DFT results

Compound  Space group  System  Functional  Remark  Result  expt.
RbKAu2  Amm2  -  PET-MAD-S 1.6 (machine-learned potential)  -  bulk elastic modulus 17 GPa  -
SrCu2O3  Cmmm  C_O (6-fold site), 8.33% C  r²SCAN  -  unit-cell edge length a 3.975 angstrom; lattice parameter b 11.35 angstrom; c-axis length 3.603 angstrom; mean distance between the dopant and its 2 nearest neighbours 1.797 angstrom; ΔV/V (per-atom volumes) 2.660 %  -
Tl6SBr4  P4/mnc  neutral S vacancy, 44-atom cell, from the pure elements  SevenNet-0 (machine-learned potential)  -  energy of formation 1.0 eV  -
Hf2Ti2C3N(11-20) slab  R-3m  7.9 Å film  r²SCAN  -  calculated band-gap energy 0.0 eV  -
In4GaTe5(001) slab  Immm  10.8 Å film  HISS  -  calculated band-gap energy 0.0 eV  -
Mn8Co  I4/mmm  -  r²SCAN  not the ground state; doubtful  volume per atom 10 Å^3/atom  -
Mg2NiBr6  C2/m  -  PBEsol+DMFT  -  calculated band-gap energy 4.0 eV  -
Sn2SSe3  P3m1  In substituting for Sn (site 1 of 4), 1 in 12  PET-MAD-S 1.6 (machine-learned potential)  doubtful: it includes the strain energy of another functional's geometry  energy of substitution 0.2 eV  -
HfZrN2  P-6m2  -  r²SCAN  -  unit-cell edge length a 3.159 angstrom; c-axis length 5.455 angstrom  -
Ta2NbSiC4  P3m1  (11-20) surface, 4.9 Å film  HSE  doubtful: it includes the strain energy of another functional's geometry  surface energy γ 1.9 J/m²  -
BaMgGa  P4/nmm  Ag_Mg, 1 in 8  r²SCAN  -  average DOS within approximately ±0.4 eV of the Fermi level 0.699 states/eV per atom  -
SbSeO  C2  two-dimensional structure, 2 layers  HLE17  -  calculated direct band gap 2.002 eV  -
Fr3LuF6  I4/m  -  r²SCANh  -  calculated largest spacing between adjacent energy levels near the Fermi level 6.667 eV; calculated E_gap (HOMO-LUMO) 6.667 eV  -
hexagonal GeSb4Te7  -  -  r²SCAN+rVV10  -  unit-cell edge length a 4.277 angstrom; c-axis length 24.06 angstrom  a = 4.21, c = 23.65 Å (hexagonal)
β′-Mg9Si5  -  In_Si (site 3 of 3), 1 in 10  HSE  doubtful: it includes the strain energy of another functional's geometry  energy of substitution 0.6 eV  -
GaAl2BN4  I-4  -  r²SCAN+D3(BJ)-ATM  -  formation energy from the elements -1.2 eV/atom  -
SrCuScN  P4/nmm  -  GGA-PBEsol  -  average DOS within approximately ±0.4 eV of the Fermi level 0.410 states/eV per atom  -
Y2TaPd9  P4/mmm  neutral Y-on-Pd antisite (site 4 of 4), 24-atom cell, from the pure elements  GGA-PBEsol  -  energy of formation 2.1 eV  -
θ-CuGa2  -  -  HSE  -  calculated band-gap energy 0.0 eV  -
PoSbBr  P3m1  -  PET-MAD-S 1.6+D3(BJ) (machine-learned potential)  without LO-TO splitting  ω_max(Γ) 169 cm^-1  -
Cd3SnS4  P4/mmm  Sn_Cd^× (site 2 of 2), 32-atom cell, from the pure elements  PET-OMAD-S (machine-learned potential)  -  energy of formation 0.2 eV  -
CuAu3  P63/mmc  -  BEEF-vdW  doubtful: it includes the strain energy of another functional's geometry  formation energy from the elements 0.0 eV/atom  CuAu3 (phase not stated): formation enthalpy -16.1 kJ/mol, or -0.0417 eV/atom (298 K)
WMoPd4  P4/mmm  Nb_W, 1 in 9  GGA-PBEsol  -  average DOS within approximately ±0.4 eV of the Fermi level 0.735 states/eV per atom  -
MgAl10O16  R3m  N_O (site 1 of 8), 1 in 16  LDA  -  net spin magnetic moment per cell 1 μB; largest on-site spin moment 0.663 μB  -
NaHgSe(010) slab  C2/m  5.4 Å film  LDA  doubtful: it includes the strain energy of another functional's geometry  surface energy γ 0.3 J/m²  -
Ag6Al  C2/m  (001) surface, 18.8 Å film  r²SCAN  -  calculated band-gap energy 0.0 eV  -
Sr3Al2Sn4  C2/m  -  MACE-MPA-0 (machine-learned potential)  -  formation energy from the elements -0.5 eV/atom  -
KCuF3  Pm-3m  Cl_F, 16.7% Cl  LDA  -  average DOS within approximately ±0.4 eV of the Fermi level 0.310 states/eV per atom  -
L12 CoPt3(111) slab  -  11.1 Å film  r²SCAN  -  work function φ 5.3 eV  -
BaAu2Sn  P63/mmc  Ge_Sn, 1 in 8  BEEF-vdW  -  average DOS within approximately ±0.4 eV of the Fermi level 0.492 states/eV per atom  -
Rh3In  I4/mmm  Zn_In, 1 in 8  GGA-PBEsol  -  average DOS within approximately ±0.4 eV of the Fermi level 1.009 states/eV per atom  -
In3Al2BAs6  Cm  -  HSE  -  formation energy from the elements -0.3 eV/atom  -